DFT results

Q: What does revM06 give for NiC2N2SeS (Cm) (up-up-down spin configuration) (remark: doubtful)?
A: The ΔE with respect to the FM-start solution is 9.681 meV per Ni atom.

Q: What does r²SCAN+rVV10 give for NiO (I4/mmm) (spins up-up-down) (remark: doubtful)?
A: The ΔE with respect to the FM-start solution is -120.4 meV per Ni atom.

Q: What does HSE06 give for BaNiO2 (P3_121) (up-up-down spin configuration) (remark: doubtful)?
A: The ΔE with respect to the FM-start solution is 13.05 meV per Ni atom.

Q: What does HSE06 give for KNiGaF6 (P312) (spins 120° spiral) (remark: doubtful: the k-mesh, or the interpolation on it, may be too coarse)?
A: The ΔE with respect to the FM-start solution is -0.359 meV per Ni atom.